Calculations on ordered K0.25Na0.75 [Fm-3m] with PET-OMAD-S (machine-learned potential) yield a Voigt–Reuss–Hill shear modulus of 1.78 GPa, an aggregate Young's modulus Y (VRH) of 4.88 GPa, a mixing enthalpy (reference states: K and Na, both in space group Im-3m) of 22.08 meV atom⁻¹ and a ν (Hill average) of 0.371.

With PBEsol, we obtain for a silicon atom occupying an aluminum lattice site in ordered In0.5Ga0.25Al0.25N [P3m1] (on 1 of 4 sublattice sites) a unit cell dimension a of 3.323 Å, a c of 11.01 Å, an average nearest-neighbor distance at the 4-coordinate dopant site of 1.839 Å and an atomic volume change ΔΩ/Ω0 of 0.054 %.

With PBEsol, we obtain for a neutral vacancy on the oxygen sublattice (next to 6 Li and 1 Ti) in Li8TiO6 [P63cm] (30-site supercell, all Δμ = 0 relative to the elemental phases) a defect formation enthalpy ΔHf of 6.28 eV.

With MACE-MPA-0 (machine-learned potential), we obtain for Co4MnW3P4 [Pm] a volume per atom of 11.8 A^3/atom.

Calculations on Sc substituting for Zr in Hf3Zr2N5 [C2/m] (1 in 6) with PBE (remark: doubtful) yield a substitutional energy of -0.64 eV.

With PBE0@PBE, we obtain for the (010) surface of Na2Te [Pnma] (7.2 Å film) an EA of 2.45 eV.

With rSCAN, we obtain for a neutral vacancy on the tin sublattice in ordered Sn0.5Ge0.5O2 [Pmn21] (24 atoms per supercell) a calculated largest gap near EF of 0.879 eV and a calculated ε(lowest unoccupied) − ε(highest occupied) of 0.000 eV.

Calculations on the (100) facet of NbNiAl2 [I-4m2] (slab thickness = 7.5 Å) with PBE yield an E_vac − EF of 3.99 eV.